{"compound": "Ca5Mg4Al", "space_group": "P4/mmm", "system": "(101) surface, 7.6 Å film", "method": "DFT-LDA", "remark": "doubtful: it includes the strain energy of another functional's geometry", "surface energy [J m-2]": 0.8}